DFT (LDA) run on MnCuTi2O6 (R3) (remark: doubtful: it includes the strain energy of another functional's geometry) finished: energy of formation = -2.54 eV/atom
r2SCAN+rVV10 run on tetragonal Cs2Pb2Cl3I3 (#115), at a pressure of 3 GPa finished: volume = 38.5 Å³/atom
SCAN run on monoclinic ZrPtS4 (#12), -0.8% [001] uniaxial strain (remark: doubtful) finished: hole mass (harmonic mean over directions) = 0.875 m_e
DFT (PBEsol) run on rhombohedral LiMoSO (#160), at a pressure of 5 GPa finished: theoretical band gap = 0.00 eV